Simulation summary

## Zn$_2$AlAsO$_6$ in R3, no. 146
r²SCAN results
energy of formation: -1.97 eV/atom

## ScOF in Pbca
r²SCAN+rVV10 results
energy of formation: -4.13 eV/atom

## Hg$_2$P$_3$Cl in C2/c, no. 15
r²SCAN+rVV10 results
energy of formation: -0.31 eV/atom

## RbCuCl$_2$ in R-3m, no. 166
r²SCAN+rVV10 results
energy of formation: -1.35 eV/atom

## BaMo2As2 in Cmcm
r²SCAN results
energy of formation: -0.43 eV/atom

## chalcopyrite CuBSe$_2$
r²SCAN+rVV10 results
energy of formation: -0.19 eV/atom

## La$_3$Ru in Pnma, no. 62
r²SCAN results
energy of formation: -0.25 eV/atom

## UFe2As2 in I4/mmm, no spin
r²SCAN results
energy of formation: -0.16 eV/atom

## Sr$_2$RuH$_6$ in Fm-3m, no. 225
r²SCAN results
energy of formation: -0.70 eV/atom

## Ti$_2$CO$_2$ MXene
r²SCAN+rVV10 results
energy of formation: -2.29 eV/atom

## LaYCoRu$_3$ in P-3m1, no. 164, non-spin-polarized
GGA-PBE results
energy of formation: -0.16 eV/atom

## CrBrCl in Cm, no. 8
r²SCAN+rVV10 results
energy of formation: -1.21 eV/atom

## CoBe$_3$Al$_2$ in P6$_3$/mmc, no. 194
r²SCAN results
energy of formation: -0.23 eV/atom

## ZrBe$_4$Al$_8$H in I4/mmm, no. 139, non-spin-polarized
r²SCAN results
energy of formation: 0.06 eV/atom

## K$_2$Yb$_5$Si$_{12}$ in P-4m2, no. 115
r²SCAN+rVV10 results
energy of formation: -0.46 eV/atom

## GdHI in P-6m2
r²SCAN results
energy of formation: -0.90 eV/atom

## Pt$_2$Cd$_3$ in P-3m1, no. 164
r²SCAN+rVV10 results
energy of formation: -0.31 eV/atom

## LaB$_6$ in Pm-3m, no. 221
r²SCAN results
energy of formation: -0.63 eV/atom
observed: formation enthalpy = -400.4 kJ/mol, or -0.5928 eV/atom (298 K, solution calorimetry in Pt)

## BaCO$_3$ in R3m, no. 160
r²SCAN results
energy of formation: -2.43 eV/atom
observed: BaCO3 (Pnma): formation enthalpy = -1216 kJ/mol (298 K)

## VCoNi$_2$ in Ama2, no. 40
r²SCAN results
energy of formation: -0.16 eV/atom

## V$_8$C$_7$ in Fm-3m, no. 225
r²SCAN+rVV10 results
energy of formation: -0.59 eV/atom

## FeAsP3 in P21
r²SCAN+rVV10 results
energy of formation: -0.21 eV/atom

## GdPtP in P-6m2, no. 187
r²SCAN results
energy of formation: -1.48 eV/atom

## Ba$_3$LaRhO$_6$ in R-3c, no. 167
r²SCAN results
energy of formation: -2.69 eV/atom

## CsLiCl$_2$ in P4/nmm, no. 129
r²SCAN+rVV10 results
energy of formation: -2.23 eV/atom

## ZrSbH in P4/nmm, no. 129
r²SCAN+rVV10 results
energy of formation: -0.67 eV/atom

## Ca(H$_2$PO$_2$)$_2$ in C2/c, no. 15
r²SCAN results
energy of formation: -1.62 eV/atom
observed: formation enthalpy = -1752.7 kJ/mol (single crystal, 298 K)

## Hf$_3$PbB in Pm-3m, no. 221
r²SCAN+rVV10 results
energy of formation: -0.33 eV/atom

## MgIn$_2$Te$_2$O$_{10}$ in P4$_2$/mnm, no. 136
HSE06+D3 results
energy of formation: -1.55 eV/atom

## CsRh2S2 in I4/mmm
GGA-PBE results
energy of formation: -0.51 eV/atom

## ZrReSi in P-62m, no. 189
r²SCAN results
energy of formation: -0.83 eV/atom

## Li$_2$SO$_4$ in I-42d, no. 122
r²SCAN results
energy of formation: -2.02 eV/atom
observed: Li2SO4 (II, P21/c): formation enthalpy = -2.1238 eV/atom